DFT results

Q: What does r2SCAN give for monoclinic Cs₂MnFeF₈ in P2₁/c?
A: The net magnetic moment μ is 0.08 μB/atom.

Task: estimate the r2SCAN result for NaCdFe2F9 in C2/c.
Answer: net magnetic moment μ 0.00 μB/atom